| compound | system | method | remark | result |
|---|---|---|---|---|
| pristine W(110) | reaction [CHO2]* + HfCl4 → Cl* + [CHO2]HfCl3* at a full inhibitor layer of HCOOH (bound by HCOOH → CHO2* + ½ H2; 7.4 per nm²), A = 1.48 nm², P = 10 Pa | transition-state theory on rev-vdW-DF2//r2SCAN+rVV10 | not checked against measurements; from a constrained structure, not a true saddle; the product can fall back, so it assumes a further step that takes 1 s; with estimated vibrations | log10 of the site-normalized net reaction rate in s⁻¹ at 150 °C, with competing channels neglected -23.1; log10 of the site-normalized net reaction rate in s⁻¹ at 250 °C, with competing channels neglected -19.7; log10 of the site-normalized net reaction rate in s⁻¹ at 350 °C, with competing channels neglected -18.7 |
| amorphous SiO2 with 4.1 OH per 100 Å² of surface | reaction [C2H3O2]* + Hf(NMe2)4 → NMe2* + [C2H3O2]Hf(NMe2)3 (Hf(NMe2)4 = tetrakis(dimethylamido)hafnium) at a full inhibitor layer of acetic acid (bound by AcOH + OH* → C2H3O2* + H2O; 3.4 per nm²), A = 1.45 nm², P = 10 Pa | transition-state theory on HSE06-D3(BJ)//r2SCAN+rVV10 | not checked against measurements; from a constrained structure, not a true saddle; one patch of a glass that a learned potential made; the slab has a lower form; with estimated vibrations | log10 of the site-normalized net reaction rate in s⁻¹ at 150 °C, with competing channels neglected 2.4; log10 of the site-normalized net reaction rate in s⁻¹ at 250 °C, with competing channels neglected 0.9; log10 of the site-normalized net reaction rate in s⁻¹ at 350 °C, with competing channels neglected -0.1 |
| amorphous HfO2 with 6.7 OH per 100 Å² of surface | reaction O-H* + HfCp(NMe2)3 → O-Hf(C5H5)(NMe2)2* + HNMe2 (HfCp(NMe2)3 = (cyclopentadienyl)tris(dimethylamido)hafnium) at a full inhibitor layer of butanethiol (bound by BuSH + OH* → C4H9S* + H2O; 3.3 per nm²), A = 1.19 nm², P = 10 Pa | transition-state theory on rev-vdW-DF2//r2SCAN+rVV10 | not checked against measurements; one patch of a glass that a learned potential made; with estimated vibrations | log10 of the site-normalized net reaction rate in s⁻¹ at 150 °C, with competing channels neglected -13.5; log10 of the site-normalized net reaction rate in s⁻¹ at 250 °C, with competing channels neglected -12.4; log10 of the site-normalized net reaction rate in s⁻¹ at 350 °C, with competing channels neglected -11.5 |
| amorphous Al2O3 with 7.2 OH per nm² | reaction O-H* + HfCl4 → O-HfCl3* + HCl at a full inhibitor layer of bis(dimethylamino)dimethylsilane (bound by SiMe2(NMe2)2 + H* → SiC4H12N* + C2H7N; 1.8 per nm²), 1.11 nm² cell, gas at 10 Pa | transition-state theory on ωB97M-V//r2SCAN+rVV10 | not checked against measurements; a lower path may exist; from a constrained structure, not a true saddle; one patch of a glass that a learned potential made; the separated products may be too high; the slab has a lower form; the top may be a constrained point on the way into the layer; with estimated vibrations | log10 of the site-normalized net reaction rate in s⁻¹ at 150 °C, with competing channels neglected -2.8; log10 of the site-normalized net reaction rate in s⁻¹ at 250 °C, with competing channels neglected 0.4; log10 of the site-normalized net reaction rate in s⁻¹ at 350 °C, with competing channels neglected 1.5 |
| pristine Mo(110) | reaction Mo(NtBu)2(NMe2)2 → Mo(NtBu)(NMe2)2* + NtBu* (Mo(NtBu)2(NMe2)2 = bis(tert-butylimido)bis(dimethylamido)molybdenum) at a full inhibitor layer of pyridine (bound by pyridine → C5H4N* + ½ H2; 4.6 per nm²), less one molecule per cell,, A = 1.54 nm², P = 10 Pa | transition-state theory on rev-vdW-DF2//r2SCAN+rVV10 | not checked against measurements; from a constrained structure, not a true saddle; its electronic state is in doubt; the final products' energy is unknown; the inhibitors move aside, over an unknown barrier; with estimated vibrations | log10 of the site-normalized net reaction rate in s⁻¹ at 150 °C, with competing channels neglected -57.0; log10 of the site-normalized net reaction rate in s⁻¹ at 250 °C, with competing channels neglected -47.3; log10 of the site-normalized net reaction rate in s⁻¹ at 350 °C, with competing channels neglected -40.7 |
| pristine Ru(0001) | reaction Ru(cymene)(chd) → Ru(cymene)* + chd* (Ru(cymene)(chd) = (1,3-cyclohexadiene)(p-cymene)ruthenium) at a full inhibitor layer of butanethiol (bound by BuSH → C4H9S* + ½ H2; 5.7 per nm²), less one molecule per cell,, A = 1.57 nm², P = 10 Pa | transition-state theory on rev-vdW-DF2//r2SCAN+rVV10 | not checked against measurements; from a constrained structure, not a true saddle; the final products' energy is unknown; with estimated vibrations | log10 of the site-normalized net reaction rate in s⁻¹ at 150 °C, with competing channels neglected -68.1; log10 of the site-normalized net reaction rate in s⁻¹ at 250 °C, with competing channels neglected -55.6; log10 of the site-normalized net reaction rate in s⁻¹ at 350 °C, with competing channels neglected -47.1 |
| clean TiN(100) surface | reaction [C4H10O3P]* + Mo(cht)(CO)3 → [C4H10O3P]Mo(cht)(CO)2* + CO (Mo(cht)(CO)3 = tricarbonyl(cycloheptatriene)molybdenum) at a full inhibitor layer of butylphosphonic acid (bound by BuPO3H2 → PC4H10O3* + ½ H2; 5.6 per nm²), less one molecule per cell,, A = 1.78 nm², P = 10 Pa | transition-state theory on optB88-vdW//r2SCAN+rVV10 | not checked against measurements; a higher saddle may lie on the way; a spectator ligand has slipped on or left its metal; its electronic state is in doubt; with estimated vibrations | log10 of the site-normalized net reaction rate in s⁻¹ at 150 °C, with competing channels neglected -36.3; log10 of the site-normalized net reaction rate in s⁻¹ at 250 °C, with competing channels neglected -30.0; log10 of the site-normalized net reaction rate in s⁻¹ at 350 °C, with competing channels neglected -25.7 |
| NH2/NH-terminated amorphous Si3N4 (4.3 NH2/nm², 4.3 NH/nm²) | reaction N-H* + MoO2Cl2 → N-MoO2Cl* + HCl at a full inhibitor layer of acetic acid (bound by AcOH + NH2* → C2H3O2* + NH3; 4.3 per nm²), less one molecule per cell,, A = 1.16 nm², P = 10 Pa | transition-state theory on HSE06-D3(BJ)//r2SCAN+rVV10 | not checked against measurements; its edge-sharing tetrahedra may be unusually reactive; one patch of a glass that a learned potential made; the slab has a lower form; with estimated vibrations | log10 of the site-normalized net reaction rate in s⁻¹ at 250 °C, with competing channels neglected 1.6; log10 of the site-normalized net reaction rate in s⁻¹ at 400 °C, with competing channels neglected 1.3; log10 of the site-normalized net reaction rate in s⁻¹ at 550 °C, with competing channels neglected 1.0 |
| bare Cu(111) | reaction FC6H4NH2 → C6H5FN* + H* (by C-H scission), 0.88 nm² cell, gas at 10 Pa | transition-state theory on rev-vdW-DF2//r2SCAN+rVV10 | this method missed its lab check on sticking probabilities; assumes that the H is carried off | log10 of the site-normalized net reaction rate in s⁻¹ at 150 °C, with competing channels neglected -6.5; log10 of the site-normalized net reaction rate in s⁻¹ at 250 °C, with competing channels neglected -5.4; log10 of the site-normalized net reaction rate in s⁻¹ at 350 °C, with competing channels neglected -4.6; log10 of the site-normalized net reaction rate in s⁻¹ at 450 °C, with competing channels neglected -4.0 |
| Si(100)-(2×1), with one H on each dimer atom | reaction Si-H* + PH2(tBu) → Si-PH(tBu)* + H2 (PH2(tBu) = (tert-butyl)phosphine), 1.18 nm² cell, gas at 10 Pa | transition-state theory on HSE06-D3(BJ)//r2SCAN+rVV10 | r2SCAN+rVV10 missed its lab check on sticking probabilities; with estimated vibrations | log10 of the site-normalized net reaction rate in s⁻¹ at 150 °C, with competing channels neglected -16.8; log10 of the site-normalized net reaction rate in s⁻¹ at 250 °C, with competing channels neglected -13.6; log10 of the site-normalized net reaction rate in s⁻¹ at 350 °C, with competing channels neglected -11.4; log10 of the site-normalized net reaction rate in s⁻¹ at 450 °C, with competing channels neglected -9.8 |
| amorphous TiO2 with 4.1 OH per 100 Å² of surface | reaction O-H* + Hf(MeCp)2Me2 → O-Hf(MeCp)2Me* + CH4 (Hf(MeCp)2Me2 = dimethylbis(methylcyclopentadienyl)hafnium), A = 1.46 nm², P = 10 Pa | transition-state theory on HSE06-D3(BJ)//r2SCAN+rVV10 | r2SCAN+rVV10 missed its lab check on sticking probabilities; one patch of a glass that a learned potential made | log10 of the site-normalized net reaction rate in s⁻¹ at 150 °C, with competing channels neglected 4.1; log10 of the site-normalized net reaction rate in s⁻¹ at 250 °C, with competing channels neglected 4.1; log10 of the site-normalized net reaction rate in s⁻¹ at 350 °C, with competing channels neglected 4.0; log10 of the site-normalized net reaction rate in s⁻¹ at 450 °C, with competing channels neglected 4.0 |